Within GAM, ordered Cd0.8Zn0.2Te in I-4 is found to have a hole effective mass (harmonic mean over directions) of 0.175 m_e.
Within HISS, a (100)-oriented surface of Na5H4F in C2/m (d_slab = 9.7 Å) (remark: doubtful: it includes the strain energy of another functional's geometry) is found to have an E_surf of 0.75 J/m2.
Mo2VZr3Ge4 in Amm2 was studied in TM, where its formation energy from the elements equals -0.65 eV/atom.
The (110) surface of zircon-type ScVO4 in I41/amd (12.0 Å film) was studied in DFT-r2SCAN, where its E_surf equals 0.88 J/m2.
Tl substituting for Sn in a sheet of SnPS3 (dopant: Tl, 25%) was studied in DFT-HSE06 (remark: doubtful), where its ionization potential equals 5.84 eV.
Within HISS, a (001)-oriented surface of inverse perovskite Ba3GeO in Pnma (d_slab = 7.4 Å) is found to have an electron affinity χ of 1.47 eV.
Within MGGAC, the neutral N self-interstitial in Zr4BN2 in P2_1/m (simulation box of 28 atoms) is found to have a near-Fermi-level density of states (DOS, window half-width ≈ 0.4 eV) of 0.344 states/eV per atom.
Within DFT-PBEsol, the (001) surface of AuHgS in C2/m (6.5 Å film) (remark: doubtful: the k-mesh, or the interpolation on it, may be too coarse) is found to have a workfunction of 4.64 eV.
Within r2SCAN+D3(BJ), the (110) surface of ScHfAu4 in P4/mmm (7.5 Å film) is found to have a workfunction of 4.43 eV.
Within r2SCAN+rVV10, a neutral interstitial H atom in Cu11NiLa in P-1 (simulation box of 26 atoms) is found to have a near-Fermi-level density of states (DOS, window half-width ≈ 0.4 eV) of 0.352 states/eV per atom.
Within DFT (LDA), a neutral F interstitial in H2PbAlO2F3 in P-1 (36-atom cell) is found to have a total spin magnetic moment of the cell of 1 μ_B and a largest single-site spin moment (m_max) of 0.393 μ_B.
Within DFT-r2SCAN, Li substituting for Si (site 1 of 2) in SiO2 in P2_12_12_1 (1 out of 8) is found to have an a-axis lattice constant of 6.604 angstrom, a unit-cell parameter b of 7.239 angstrom, a unit-cell edge length c of 7.159 angstrom, a ⟨dNN⟩ (dopant site, 4-fold coordination) of 1.851 angstrom and a lattice volume change on a per-atom basis of -0.609 %.
Within SevenNet-l3i5 (machine-learned potential), Zn2Sr4La3Ba in Amm2 is found to have a polycrystalline shear wave velocity of 1.583 km s⁻¹ and a Debye temperature derived from elastic moduli of 151.8 K.
Al2CuPd in Fm-3m was studied in DFT (LDA), where its near-Fermi-level density of states (DOS, window half-width ≈ 0.2 eV) equals 0.207 states/eV per atom and its avg. Fermi velocity vF equals 11.92 10⁵ m/s.
An ultrathin sheet of SnZrHf2S8 in C2/m (3L) was studied in DFT (LDA), where its ionization potential equals 6.56 eV.
Ti4CO5 in C2/m was studied in DFT-r2SCAN, where its near-Fermi-level density of states (DOS, window half-width ≈ 0.2 eV) equals 0.385 states/eV per atom.
A (001)-oriented surface of Al2La8Ge in C2/m (d_slab = 6.7 Å) was studied in DFT-r2SCAN, where its E_surf equals 0.86 J/m2.
A (110)-oriented surface of SnRbCl2I in P2_1/m (d_slab = 9.2 Å) was studied in PBEsol+D3(BJ), where its ionization potential equals 6.15 eV.
NaErO2 in R-3m was studied in HLE16, where its largest single-site spin moment (m_max) equals 2.414 μ_B.
Within SCAN+rVV10, a neutral vacant Lu site in BiLuO4 in C2/c (24-atom host supercell, chemical potentials taken from the elemental phases) (remark: doubtful: it includes the strain energy of another functional's geometry) is found to have an energy of formation of 15.24 eV.
Fe substituting for Mo in Ti3MoRuCo in P4mm (1 in 4) was studied in DFT-r2SCAN, where its a-axis lattice constant equals 3.050 angstrom, its unit-cell edge length c equals 9.101 angstrom, its ⟨dNN⟩ (dopant site, 8-fold coordination) equals 2.620 angstrom and its lattice volume change on a per-atom basis equals -1.750 %.
A (010)-oriented surface of PbCsAs in R3m (d_slab = 15.3 Å) was studied in DFT-r2SCAN, where its ionization potential equals 2.93 eV.
A (10-10)-oriented surface of PtPdSb2 in P-3m1 (d_slab = 7.1 Å) was studied in r2SCAN+SOC, where its near-Fermi-level density of states (DOS, window half-width ≈ 0.2 eV) equals 0.667 states/eV per atom.
Within DFT-HSE06, a neutral vacant O site (2-fold site) in BaO8Cl2 in Fddd (44-atom host supercell, chemical potentials taken from the elemental phases) (remark: doubtful: it includes the strain energy of another functional's geometry) is found to have an energy of formation of 0.21 eV.
Ge substituting for Sb (site 2 of 4) in AlIn4AsSb4 in Imm2 (1 out of 12) was studied in r2SCAN+SOC (remark: doubtful: it includes the strain energy of another functional's geometry), where its substitution energy equals 0.92 eV.
A (111)-oriented surface of antifluorite Mg2C (d_slab = 18.8 Å) was studied in PET-OMAD-S (machine-learned potential), where its E_surf equals 0.93 J/m2.
Within optPBE-vdW, Cd substituting for Zn in RhZnCuO4 in Imma (1 out of 4) is found to have a near-Fermi-level density of states (DOS, window half-width ≈ 0.4 eV) of 0.650 states/eV per atom.
An ultrathin sheet of Al2MgSe4 in R-3m (1 layer thick) was studied in r2SCAN+D3(BJ), where its hole effective mass (harmonic mean over directions) equals 0.582 m_e.
Pb substituting for Ga in Ga2RhSr6 in P31m (1 out of 6) was studied in DFT-r2SCAN, where its a-axis lattice constant equals 8.958 angstrom, its unit-cell edge length c equals 4.466 angstrom, its ⟨dNN⟩ (dopant site, 9-fold coordination) equals 3.520 angstrom and its lattice volume change on a per-atom basis equals 0.983 %.
Within SevenNet-l3i5 (machine-learned potential), a (10-10)-oriented surface of Pt2Si3 in P6_3/mmc (d_slab = 10.1 Å) is found to have an E_surf of 1.37 J/m2.
A neutral vacant Mo site in AlPd6Mo in P4/mmm (32-atom host supercell, chemical potentials taken from the elemental phases) was studied in DFT-r2SCAN (remark: doubtful: it includes the strain energy of another functional's geometry), where its energy of formation equals -0.06 eV.
A (11-20)-oriented surface of VTa2C2 in R-3m (d_slab = 9.2 Å) was studied in DFT-HSE06, where its near-Fermi-level density of states (DOS, window half-width ≈ 0.2 eV) equals 0.443 states/eV per atom.